DFT results

Bi2Sc3KTe2 in R-3m | phonons alone in PBEsol, at 300 K | electron mean free path at 300 K: 13.6 nm
ScPt2Sn in Fm-3m | PBEsol | ρ: 13.21 g cm⁻³ | electronic density of states at the Fermi level N(EF): 0.50 per eV per atom
GaCaN in P4/nmm | r2SCAN | r2SCAN plasma frequency: 4.22 eV | 300 K resistivity of 8-nm-wide square nanowires calculated with the r²SCAN functional: 21.4 uOhm cm | r2SCAN electron-phonon resistivity at 77 K in the Ziman approximation: 2.32 uOhm cm | temperature coefficient of resistivity (TCR) due to electron-phonon scattering at 300 K, calculated with r2SCAN: 0.38 % per K | Drude transport lifetime τtr at T = 300 K: 19.4 fs | resistivity anisotropy ρ_max/ρ_min (r2SCAN): 8.97
SrRaSb in Pnma | r2SCAN+rVV10 | ρ: 5.79 g cm⁻³ | energy above the convex hull of competing phases: 68 meV atom⁻¹ | cohesive energy (E_coh): 3.12 eV atom⁻¹ | electronic density of states at the Fermi level N(EF): 0.17 per eV per atom